Simulation summary

MnAu (Pm-3m, no. 221) was studied in PBEsol (remark: not the ground state), where its average DOS within approximately ±0.2 eV of the Fermi level equals 0.630 states/eV per atom, its Fermi-surface average of v_F equals 6.031 10⁵ m/s, its spin polarization P close to the Fermi level equals -50.65 % and its maximum spin magnetic moment on a single atom equals 3.807 μB. As measured, MnAu (body-centred tetragonal, c/a < 1, P4/mmm) has an ordered moment of 4.2 μB (for Mn).
V3Si4As2 (C222) was studied in LDA, where its average DOS within approximately ±0.2 eV of the Fermi level equals 0.401 states/eV per atom.